formula  space group  system  theory  remark  result
FeCo2Ni  I-4m2  -  HSE06 hybrid DFT  -  density of states within about 0.2 eV of the Fermi level 0.307 states/eV per atom; spin polarisation near the Fermi level -38.46 %; largest spin moment on one atom 3.242 μB
AlZn₄Rh₅  P4/mmm, #123  -  optB88-vdW  -  density of states within about 0.2 eV of the Fermi level 0.513 states/eV per atom
C11b niobium disilicide  -  -  MGGAC  -  density of states within about 0.2 eV of the Fermi level 0.279 states/eV per atom; mean Fermi velocity 7.516 10⁵ m/s
ThBi  R-3m  +2% uniaxial strain along [0001], other dimensions held  DFT (PBEsol)  -  density of states within about 0.2 eV of the Fermi level 1.045 states/eV per atom; mean Fermi velocity 5.651 10⁵ m/s; uniaxial stress, positive in tension 2.427 GPa
TaNiF₆  Fm3̄m, #225  fixed PdTaF₆ cell  DFT-LDA  -  density of states within about 0.2 eV of the Fermi level 0.653 states/eV per atom; spin polarisation near the Fermi level -100 %; largest spin moment on one atom 1.007 μB
Sn₃Ag₂Ni₂  Amm2, #38  -  HSE03  -  density of states within about 0.2 eV of the Fermi level 0.425 states/eV per atom
W3Co2Al3  P-62m  +2.4% biaxial strain in the (11-20) plane, other dimensions held  r2SCAN+SOC  -  density of states within about 0.2 eV of the Fermi level 0.633 states/eV per atom; energy relative to the unstrained cell 24.12 meV/atom; mean in-plane stress, positive in tension 10.64 GPa
Ir2Pt  P-3m1  -  WC  -  density of states within about 0.2 eV of the Fermi level 1.135 states/eV per atom; mean Fermi velocity 4.879 10⁵ m/s
AlMo₂Ti₃  P4/mmm, #123  -  optB88-vdW  -  density of states within about 0.2 eV of the Fermi level 1.048 states/eV per atom
SnTaHfSe₆  Cm, #8  pressurized to 1.5 GPa  rev-vdW-DF2  -  density of states within about 0.2 eV of the Fermi level 0.257 states/eV per atom
Cu₄AgRu₂  R3m, #160  (0001)-plane biaxial strain: +0.75%  DFT (PBEsol)  -  density of states within about 0.2 eV of the Fermi level 0.860 states/eV per atom; energy relative to the unstrained cell 1.734 meV/atom; mean in-plane stress, positive in tension 2.989 GPa
Y4SnTe4  C2/m  -1.5% biaxial strain in the (100) plane  AM05  -  density of states within about 0.2 eV of the Fermi level 0.142 states/eV per atom
TiAl3-type Pd3In  I4/mmm  +3% uniaxial strain along [100]  AM05  -  density of states within about 0.2 eV of the Fermi level 0.388 states/eV per atom; mean Fermi velocity 6.639 10⁵ m/s
C15 Co₂Nb  Fd3̄m, #227  -  WC  -  density of states within about 0.2 eV of the Fermi level 1.603 states/eV per atom
HfAuZn4  P6/mmm  -1.6% uniaxial strain along [0001]  OFR2  -  density of states within about 0.2 eV of the Fermi level 0.343 states/eV per atom
Co₄Nb₂Si₃  P3̄m1, #164  -  r2SCAN meta-GGA  -  density of states within about 0.2 eV of the Fermi level 0.769 states/eV per atom
Al₂PtCo₃Ir₂  Pmmm, #47  +1% biaxial strain parallel to (001), zero out-of-plane strain  HSE06 hybrid DFT  -  density of states within about 0.2 eV of the Fermi level 0.255 states/eV per atom; spin polarisation near the Fermi level -26.44 %; largest spin moment on one atom 2.163 μB
Sn₄AgAu₃  R3, #146  -  LAK  doubtful: it relaxed to a cell whose proportions differ from the given one's by over 8%  density of states within about 0.2 eV of the Fermi level 0.464 states/eV per atom
Zn₂Ni₄Y₃  C2/m, #12  -  r2SCAN+rVV10  -  density of states within about 0.2 eV of the Fermi level 0.554 states/eV per atom
MoNbS₄  R3m, #160  strained +3% in shear between [112̄0] and [11̄00]  r2SCAN+D3(BJ)  -  density of states within about 0.2 eV of the Fermi level 0.436 states/eV per atom; energy relative to the unstrained cell 3.696 meV/atom; shear stress 2.145 GPa
Mo₂Ta₃Nb₄  P3̄m1, #164  pressurized to 4 GPa  r2SCAN meta-GGA  doubtful  density of states within about 0.2 eV of the Fermi level 0.954 states/eV per atom
CrHf₂Si₆  C222, #21  -  WC  -  density of states within about 0.2 eV of the Fermi level 0.319 states/eV per atom
Fe₂CrScC  P4/mmm, #123  -  PBEsol+SOC  -  density of states within about 0.2 eV of the Fermi level 0.998 states/eV per atom; largest spin moment on one atom 1.356 μB; largest orbital moment on one atom, in size 0.021 μB
Ba2PtNiSb2  P-6m2  -  PBEsol+SOC  -  density of states within about 0.2 eV of the Fermi level 0.925 states/eV per atom; largest spin moment on one atom 0.181 μB; largest orbital moment on one atom, in size 0.026 μB
NbSi  Cmmm, #65  -  DFT (PBEsol)  -  density of states within about 0.2 eV of the Fermi level 0.518 states/eV per atom; mean Fermi velocity 7.208 10⁵ m/s; shear modulus (Hill average) 78.42 GPa; Young's modulus (Hill average) 205.1 GPa; Poisson's ratio (Hill average) 0.308; longitudinal speed of sound in a polycrystal 6.587 km/s
InFeZr₂  P4/mmm, #123  -  PBEsol+SOC  -  density of states within about 0.2 eV of the Fermi level 0.774 states/eV per atom; largest spin moment on one atom 1.088 μB; largest orbital moment on one atom, in size 0.026 μB
RuCr₃V₂  R3̄m, #166  fixed Ta₂Cr₃Ru cell  MS0  -  density of states within about 0.2 eV of the Fermi level 1.028 states/eV per atom; spin polarisation near the Fermi level 15.48 %; largest spin moment on one atom 1.227 μB
ScBaB₂O₆  R3̄, #148  -  SCAN  -  density of states within about 0.2 eV of the Fermi level 0.498 states/eV per atom
OsBa₂P₂  I4/mmm, #139  -  EV93  -  density of states within about 0.2 eV of the Fermi level 0.426 states/eV per atom; spin polarisation near the Fermi level -44.84 %; largest spin moment on one atom 0.278 μB
Cr₂Hf₃C₂N₃  R3m, #160  -  r2SCAN meta-GGA  -  density of states within about 0.2 eV of the Fermi level 0.272 states/eV per atom; spin polarisation near the Fermi level 24.29 %; largest spin moment on one atom 2.753 μB
Al₂MnTa  P4/mmm, #123  fixed VMnAl₂ cell  DFT (PBEsol)  -  density of states within about 0.2 eV of the Fermi level 0.534 states/eV per atom; spin polarisation near the Fermi level -18.38 %; shear modulus (Hill average) 79.20 GPa; Young's modulus (Hill average) 209.6 GPa; elastic constant C11 447.8 GPa; elastic constant C12 81.75 GPa
Ta₄Hf  Fmmm, #69  fixed TiTa₄ cell  r2SCAN meta-GGA  -  density of states within about 0.2 eV of the Fermi level 1.328 states/eV per atom